Computed values

alpha-Al2O3 (R-3c), F on O's site next to Hf on Al's site, in its lowest form at each charge; HSE06 (remark: not checked against measurements); relaxation volume in charge state -1 with the Fermi level at the valence band maximum: 15.2 Å³; trace of the relaxation volume tensor for q = -1, EF at the CBM: 7.0 Å³
bare (0001)-oriented Ru, band of the Ru-C stretch of CH bonded to two C and Ru (mixed with the skeletal bend at CH bonded to two C and Ru; one mode per cell) at the reacting site before the step C5H5* + H* → CpH (earlier: CpH dissociates at a bond to H), 1.0 nm² per periodic cell; r²SCAN+rVV10; ⟨d⟩ of the stretching bonds: 2.165 Å; Cartesian interatomic force constant along the bond: 6.0 eV/Å²; weight of the assigned motion in the band: 51 %
OH-terminated α-cristobalite SiO2(101) with 4.9 single Si-OH groups per nm², band of the C-C stretch of CH bonded to two C and Ru (the lower in wavenumber of 2 such; one mode per cell) at the reacting site before the step O-Ru(C5H5)* + HCOOH → O-Ru(O2CH)* + CpH (earlier: RuCp2 binds at O-H and loses Cp as CpH), 1.6 nm² per periodic cell; rev-vdW-DF2 (remark: such values missed their lab check in r2SCAN+rVV10); ω_harm: 1095 cm-1
subsurface interstitial O under the Mo/Si-terminated tetragonal MoSi2(110) surface, the most weakly bound atom of an adsorbed layer of 9.3 O atoms/nm² (5 per cell), with the others left on the surface, most stable site up to 2.15 Å deep; r²SCAN+rVV10 on rescaled rev-vdW-DF2 geometries (remark: the same calculation in rev-vdW-DF2 missed its lab check on pure metals; metastable, as a structure with a displaced host atom lies lower); E − E(O on surface): 0.78 eV
SiO2 on InGaZnO4 (both amorphous), O vacancy with 2 N in place of 2 O beside it (charge 0; 1.0 Å into the amorphous InGaZnO4 from the interface; nearest its centre are In at 2.1 Å, In at 2.5 Å and N at 2.5 Å) in a stack; PBEsol on HSE06 geometries (remark: atoms' shifts narrowly missed their lab check; one small model of the interface; includes a wider rearrangement of the stack); change in initial-state O 1s binding energy caused by the defect at one atom 4.9 Å from its centre: -0.56 eV; change in initial-state O 1s binding energy caused by the defect at one atom 5.2 Å from its centre: -0.10 eV
bixbyite In2O3 (Ia-3), Mg on In's site next to N on O's site, in its lowest form at each charge; HSE06 (remark: the pair may not be bound; its two charges lie on unlike sites or axes; not checked against measurements); (-/+) defect level above the top of the valence band: 2.35 eV; pressure coefficient of the (+1/-1) charge transition level with respect to the valence band edge: -1 meV/GPa; pressure dependence of the (+1/-1) level depth below EC, d(EC − ET)/dP: 39 meV/GPa
ordered Hf0.5Zr0.5O2 (Pc, No. 7), N_{O} center, O site, 2 Hf + 2 Zr neighbours at a mean 2.19 Å, net moment 1 μB at charge 0 and 0 μB at charge -1, metastable form at charge 0; HSE06 (remark: one charge is never the lowest (negative U); such energies were too low in their lab check); vertical emission energy for recombination of a conduction band electron with the defect in charge state 0: 2.83 eV; Franck-Condon photoionization energy for electron release from charge -1: 5.23 eV
ZnGaInO4 (P2/m, No. 10), F_{i}-Al_{Ga} pair, ordered-cation model, N↑ − N↓ equivalent to 3 μB at q = +2 and 2 μB at q = +1; HISS (remark: the same atoms are lower as another defect; from an extrapolated curve; such barriers missed their lab check, and real ones can be far lower); classical barrier for electron capture at charge state +2 (configuration-coordinate diagram): 0.64 eV; Marcus barrier for electron capture in charge state +2: 0.75 eV; non-radiative hole-capture barrier by Marcus theory, starting from charge state +1: 0.14 eV